Calculated properties

compound, symmetry, method, E_form [eV per atom]
tetragonal GaAgAu₅, P4/mmm, PET-OMAD-S (machine-learned potential), -0.1